Calculated properties

## a-TiO₂-ZrO₂-MgO (molar ratio 60:28:12)
r2SCAN+rVV10 results
remark: a learned potential made the glass
mass density (ρ): 4.377 g cm⁻³
Young's modulus E: 130.893 GPa
average coordination number of the cations: 5.976
mean bond distance: 2.018 angstrom
formation energy: -3.384 eV/atom

## a-SiO₂-BaO (molar ratio 84:16)
r2SCAN+rVV10 results
remark: a learned potential made the glass; this method failed its lab check; its conductivities tend to be low
Allen-Feldman thermal conductivity at 300 K: 0.732 W m-1 K-1
300 K thermal diffusivity: 0.430 mm²/s

## a-Al₂₈.₅₇Mg₁₄.₂₉O₅₇.₁₄, Agᵢ, mean across sites
HSE06 results
remark: this method missed its lab check; a learned potential made the glass; only 1 of 6 sites gave a value
ε_vert(+1→0) − E_VBM: 4.38 eV
vertical charge transition level below the CBM, charge +1 to 0: 0.63 eV

## a-SiO₂-Al₂O₃-Y₂O₃ (molar ratio 55.1:23.2:21.7)
r2SCAN+rVV10 results
remark: a learned potential made the glass
mass density (ρ): 3.567 g cm⁻³
Young's modulus E: 101.014 GPa
average coordination number of the cations: 4.892
mean bond distance: 1.958 angstrom
formation energy: -3.318 eV/atom

## amorphous HfAl2O5, Bi on Al's site, mean over sites
HSE06 results
remark: this method missed its lab check; a learned potential made the glass
ε_vert(0→+1) − E_VBM: 0.35 eV
vertical charge transition level below the CBM, charge 0 to +1: 5.38 eV
ε_vert(-1→0) − E_VBM: 2.84 eV
vertical charge transition level below the CBM, charge -1 to 0: 2.89 eV

## a-B₂O₃-Li₂O-Y₂O₃ (molar ratio 59:25:16)
r2SCAN with HSE06's shift results
remark: a learned potential made the glass
calculated optical gap E_opt from Tauc extrapolation: 6.775 eV
n(633 nm): 1.659

## a-SiO₂-Y₂O₃-Al₂O₃ (molar ratio 72.6:17.2:10.2)
r2SCAN+rVV10 results
remark: a learned potential made the glass
high-frequency dielectric constant: 2.73
static relative permittivity: 7.65

## a-As₄₉Te₄₀Se₁₁
r2SCAN+rVV10 results
remark: a learned potential made the glass
harmonic specific heat at 500 K: 0.255 J/g·K
harmonic specific heat at 600 K: 0.256 J/g·K